DFT results

monoclinic Cu3ZnF8 (space group Cm), Ag_Cu (site 2 of 3), 1 out of 9; PBEsol (remark: doubtful: the cells may be in different spin or electronic states, so their differences needn't come from the stated change); electronic density of states near the Fermi level (within about 0.4 eV): 0.358 states/eV per atom; spin polarisation in the vicinity of the Fermi level: -49.04 %; total spin magnetic moment of the cell: 7.214 μ_B
rhombohedral SnGe3S2Se2 (space group R3m), (11-20) surface, t_film = 3.9 Å; r2SCAN; calculated band gap: 1.3 eV
tetragonal NbV5W4 (space group P4/mmm), (110) surface, t_film = 8.6 Å; HISS; electronic density of states near the Fermi level (within about 0.2 eV): 0.610 states/eV per atom
pyroxene-type BiGaO3, Zr_Bi, 1 out of 8; HSE06; calculated width of the largest electronic gap close to EF: 1.679 eV; calculated highest occupied to lowest unoccupied eigenvalue gap: 0.978 eV; total spin magnetic moment of the cell: 1 μ_B; highest spin moment of any atom: 0.119 μ_B